Simulation summary

PBEsol run on alpha-cristobalite SiO2 (101) surface carrying 4.9 × 10¹⁴ single silanols/cm², band of the symmetric C-H stretch of CH3 bonded to Si (2 modes per cell) at the reacting site after the step O-H* + SiMe3(OEt) → O-SiMe2(OEt)* + CH4, lateral cell size 1.6 nm² (remark: not checked against measurements; the product may have lower forms) finished: infrared intensity (per cell, field normal to the surface) = 3.1 km/mol
rev-vdW-DF2 run on hydroxylated monoclinic HfO2(001) slab carrying 7.6 bridging OH groups per square nanometer, band of the skeletal bend at Si bonded to three C and O (mixed with the rock of CH3 bonded to Si; one mode per cell) at the reacting site after the step O-H* + SiMe3(NMe2) → O-SiMe3* + HNMe2, lateral cell size 1.1 nm² (remark: not checked against measurements; the product may have lower forms; less sure, as it couples to atoms that were held) finished: infrared intensity (per cell, field normal to the surface) = 0.5 km/mol